* gaseous FeH, name: iron monohydride: ωB97M-V//ωB97X-D3(BJ) Fe 4s share of the orbital emptied by vertical ionization 55 %, Fe 3d share of the orbital emptied by vertical ionization 44 %, root-mean-square radius of the orbital emptied by vertical ionization 1.5 Å